First-principles data

We ran r²SCAN molecular dynamics on one impact of a neutral 15 eV Ar atom on GaN(0001) with 0.75 ML Cl (three per four top-layer Ga atoms) (incident along the surface normal, impact point 0.1 Å from the centre of the widest gap among the topmost atoms, path 0.89 Å from Ga at 0.1 Å below the top and 0.96 Å from N at 0.7 Å below the top, substrate at 0 K, depths relative to the highest host atom, positive downward) (remark: one trajectory, not a mean) and found that its projectile kinetic energy E_k at time 1.3 fs is 15.03 eV, its projectile kinetic energy E_k at time 8.9 fs is 14.92 eV, its projectile kinetic energy E_k at time 16.6 fs is 14.24 eV, its projectile kinetic energy E_k at time 24.7 fs is 12.26 eV, its projectile kinetic energy E_k at time 33.5 fs is 9.61 eV and its projectile kinetic energy E_k at time 43.6 fs is 7.26 eV.